DFT results

Tl5S2I (No. 140) by r²SCAN => net magnetization 0.0 μB per atom
GaCuPtNi (No. 129) by r²SCAN => net magnetization 0.0 μB per atom
PdMg2H2 (No. 139) by r²SCAN => net magnetization 0.0 μB per atom
FeYSi2 (No. 63) by r²SCAN => net magnetization 0.0 μB per atom
MoBe3B2 (P6/mmm) by PBEsol => net magnetization 0.0 μB per atom
VO(AsO4) (C2/c) by r2SCAN+rVV10 => net magnetization 0.0 μB per atom
LiCN2H (R3) by r²SCAN => net magnetization 0.0 μB per atom
Zn2ScGe (No. 123) by r²SCAN => net magnetization 0.0 μB per atom
ReZr3Hf3Sb2 (No. 189) by r²SCAN (remark: the magnetic order is undecided) => net magnetization 0.0 μB per atom
Re2ThSi2 (No. 74) by r²SCAN => net magnetization 0.0 μB per atom
Ca2MgCd3 (P63/mmc) by r²SCAN => net magnetization 0.0 μB per atom
In2Li2GeSe6 (No. 9) by r2SCAN+rVV10 => net magnetization 0.0 μB per atom
Cd6Ra2As5 (No. 166) by r2SCAN+rVV10 => net magnetization 0.0 μB per atom
BeSrPH (No. 156) by r²SCAN => net magnetization 0.0 μB per atom
SbCl4F (No. 82) by r2SCAN+rVV10 => net magnetization 0.0 μB per atom
Ca2Nb2O7 (Pna21) by r²SCAN => net magnetization 0.0 μB per atom